Simulation summary

Task: estimate the DFT (LDA) result for the (11-20) surface of Y3AsS2 in P-3m1 (5.9 Å film).
Answer: electron work function 3.32 eV

Q: What does DFT-r2SCAN give for the (10-10) surface of Fe2CoNi3 in P-3m1 (8.5 Å film)?
A: The electron work function is 4.54 eV.

Task: estimate the DFT-PBEsol result for a (110) slab of MoPt2 intermetallic in Immm (11.3 Å thick film).
Answer: electron work function 5.34 eV

Q: What does DFT-PBEsol give for a (100) film of MgHfBi (about 11 Å thick ({110} on the underlying tetragonal axes), with Hg for the outermost Mg)?
A: The electron work function is 4.17 eV.

Task: estimate the DFT-r2SCAN result for a (11-20) slab of Mg4Au3Cu intermetallic in R-3m (9.1 Å thick film).
Answer: electron work function 4.02 eV

Task: estimate the DFT-r2SCAN result for the (10-10) surface of Mn2Ge in P-62m (5.6 Å film) (remark: doubtful).
Answer: electron work function 4.12 eV

Q: What does DFT (LDA) give for a (001) slab of K2IrO4 (potassium iridium oxide) in C2/m (11.6 Å thick film)?
A: The electron work function is 3.11 eV.

Q: What does DFT-r2SCAN give for a (311) slab of AuIn2 intermetallic in Fm-3m (11.8 Å thick film)?
A: The electron work function is 4.37 eV.

Q: What does DFT-r2SCAN give for a (001) slab of Y3Sc2 intermetallic in C2/c (12.4 Å thick film)?
A: The electron work function is 3.12 eV.

Q: What does DFT-r2SCAN give for a (111) slab of Ca6Mg2N (calcium magnesium nitride) in Fm-3m (11.8 Å thick film)?
A: The electron work function is 3.38 eV.

Q: What does PBEsol+D3 give for a (100) slab of Cs3NaTe4 (cesium sodium telluride) in Immm (8.6 Å thick film)?
A: The electron work function is 2.94 eV.

Q: What does DFT-r2SCAN give for a (110) slab of NbCr intermetallic in Pm-3m (8.7 Å thick film)?
A: The electron work function is 4.54 eV.

Task: estimate the SCAN+rVV10 result for a (100) slab of Y2Pt2In intermetallic in P4/mbm (15.4 Å thick film).
Answer: electron work function 3.40 eV

Q: What does MS-B86bl give for a (110)-cut slab of HfFeRhAl intermetallic (around 9 angstroms thick, outermost aluminum swapped out for thallium) (remark: doubtful)?
A: The electron work function is 4.09 eV.

Task: estimate the r2SCAN+SOC result for a (110) slab of Mg4ScRh5 intermetallic in P4/mmm (4.4 Å thick film).
Answer: electron work function 3.90 eV

Q: What does BEEF-vdW give for a (110)-cut slab of AuAg4 intermetallic (around 9 Å thick, {210} surface in the parent cubic setting, substitutional In on the outermost Ag sites)?
A: The electron work function is 4.20 eV.

Task: estimate the HSEsol result for a (010) slab of Au3GeSb in P-1 (12.4 Å thick film).
Answer: electron work function 4.78 eV

Task: estimate the DFT-r2SCAN result for a (100) slab of AgCu3 intermetallic in P4/nmm (6.8 Å thick film).
Answer: electron work function 4.22 eV

Task: estimate the DFT-HSE06 result for a (100) slab of FePtCu2 intermetallic in I-4m2 (5.5 Å thick film).
Answer: electron work function 4.49 eV

Task: estimate the SG4 result for a (100) slab of Ba3Sr3Mg2 intermetallic in Immm (8.9 Å thick film).
Answer: electron work function 2.47 eV

Q: What does DFT-PBEsol give for a (001) slab of Mn5Co2 intermetallic in C2/c (12.4 Å thick film) (remark: doubtful)?
A: The electron work function is 4.38 eV.

Task: estimate the DFT (LDA) result for a (101)-cut slab of Ti2Ni intermetallic (thickness ≈ 14 Å, indexed as {310} in the underlying cubic cell).
Answer: electron work function 2.78 eV

Q: What does DFT-PBEsol give for a (10-10) film of BaSr2Au6 (about 7 Å thick ({11-20} on the underlying hexagonal axes), with Cu for the outermost Au)?
A: The electron work function is 3.22 eV.

Q: What does DFT-r2SCAN give for a (100) slab of CaYIr2Ga intermetallic in Imm2 (10.1 Å thick film)?
A: The electron work function is 3.32 eV.